hexagonal N6Ta5 [P63/mcm, No. 193], Ru-for-N substitution (RuN)
functional: DFT (r2SCAN)
Bader charge of Ru: -0.65 e
magnetic moment of Ru: 0 μB
relaxation volume: 7.4 Å³
shortest Ru-Ta distance: 2.38 Å
shortest Ru-N distance: 2.45 Å